DFT results

Tl₂RuCl₂Br₄ (space group #12), (110) face, thickness t = 22.6 Å / DFT-HSE06 / theoretical band gap: 1.15 eV
BaPtGe3 (space group I4mm) / DFT-HSE06 / theoretical band gap: 0.00 eV
WAlO₄ (space group #65), (010) face, thickness t = 10.0 Å / r²SCAN+rVV10 / theoretical band gap: 0.00 eV
YbAuIn₂ (space group #63), (001) face, thickness t = 11.3 Å / DFT-HSE06 / theoretical band gap: 0.00 eV
Zr4AgZn (space group P4/mmm), (110) surface, 4.6 Å film / DFT-r2SCAN / theoretical band gap: 0.00 eV
Ti4Co2Al5 (space group P2/m) / DFT-HSE06 / theoretical band gap: 0.00 eV
La₂CuSn₆ (space group #38), (010) face, thickness t = 4.5 Å / DFT-HSE06 / theoretical band gap: 0.00 eV
CsLi3Ta2Nb2S12 (space group C2/m) / PBE0 / theoretical band gap: 0.90 eV
RbCl₂F (space group #123) / vdW-DF3-opt1 / theoretical band gap: 2.49 eV
Co2Ni2Cu3 (space group Cm) / DFT-HSE06 / theoretical band gap: 0.00 eV
La₃Au₄Sn₂ (space group #12), (010) face, thickness t = 7.0 Å / HSE03 / theoretical band gap: 0.00 eV
ordered Rb₀.₅K₀.₅ZnP (space group #164) / DFT-PBEsol / theoretical band gap: 0.81 eV